[TASK] interstitial oxygen near the interface between HfO2 and Si(001), 0.5 Å into the amorphous HfO2 from interface 1, the upper (001) face of Si against HfO2, bonded to 1 Hf + 2 Si at charge 0, bonded to 1 Hf + 1 Si at charge -2 (remark: one site in one model; shallow levels aren't counted; the defect moves or rebonds away from this site): stable charge across the gap of Si = 0.00 e
[r2SCAN-D4//ωB97X-D3(BJ)] the gas-phase protolysis Si(CH3)4 + CH3OH → Si(CH3)3(OCH3) + CH4 (remark: the same calculation in ωB97M-V missed its lab check on activation energies): activation enthalpy at 298 K (from separated reactants, singlet path) = 175.4 kJ/mol
[ωB97M-V/SMD//B3LYP-D4] second transition state in the aqueous cleavage of the Si-O bond of Si(OH)-O at a corner of the cube Si8O12, whose other corners bear H (a cluster model of SiO2) by HF, 3 further explicit waters, etchant at 1 mol/L, associative path; at this point: Si-O breaks and 2 H transfers: Si-O Wiberg bond order (bond to the leaving group) = 0.36, intrinsic atomic orbital charge on the central Si = 1.93 e, intrinsic atomic orbital charge on the leaving O = -0.92 e
[r2SCAN] Al3Ti in I4/mmm, freestanding [110]-oriented nanowire, 0.86 nm in diameter,, D022 structure, 20 atoms per repeat, as Al15Ti5, 300 K, current along the wire, by projection on atomic spheres (remark: magnetic here, unlike the bulk, perhaps spuriously; a lower magnetic state may have been missed): share of the ballistic conductance (on the undercoordinated atoms) = 80.0 %
[r2SCAN+rVV10] otherwise H-covered Si(110), band of the rock of BH2 bonded to two Ge (mixed with the twist of BH2 bonded to two Ge; one mode per cell) at the reacting site after the step B2H6(g) → BH3* + BH3(g) (at two bonded surface atoms (bare Ge and bare Ge)), 1.3 nm² cell (remark: the product may have lower forms): harmonic wavenumber = 629 cm-1, harmonic wavenumber with D in place of H = 476 cm-1
[r2SCAN on r2SCAN+rVV10 geometries] hydroxylated monoclinic HfO2(001), with 7.6 bridging OH per nm², C atom (in C5HF6O2; bonded to O and 2 C; one of 2 alike) of reacted hexafluoroacetylacetone (enol) (split into C5HF6O2 (on Hf) and H (on O)), coverage 0.95 per nm² (remark: other products may be lower; less sure, as electrons probably drifted into a level that the hole pulls down): Bader charge of C (with the core hole, counting its charge) = -0.23 e, adsorbate's gain of Bader electrons with the core hole (which overstates the charge transfer) = 0.16
[HISS] a regular Si-O bond near the interface of SiO2 on the polar faces of 4H-SiC (model 3), 0.2 Å into the amorphous SiO2 from interface 1, the Si face, (0001), of 4H-SiC against SiO2, total charge 0, reaction: Si-O + H2 → Si-H + H-O (remark: one path at one site in one model; not checked against measurements): energy of the initial state relative to the neutral site alone and H2 in the gas = 0.11 eV, energy of the transition state relative to the neutral site alone and H2 in the gas = 2.30 eV, energy of the final state relative to the neutral site alone and H2 in the gas = 0.23 eV
[r2SCAN+rVV10] 4H-SiC (11-20), clean, Si atom (in Cl3Si; bonded to 3 Cl, and to C of the surface) of reacted SiCl4 (split into Cl3Si (on C and Si) and Cl (on Si)), coverage 0.93 per nm² (remark: other products may be lower): shortest bond length Si-Cl = 2.02 Å, longest bond length Si-Cl = 2.15 Å, bond length Si-C (to the surface) = 1.83 Å, height above the adsorbate-free surface's top heavy atom = 1.7 Å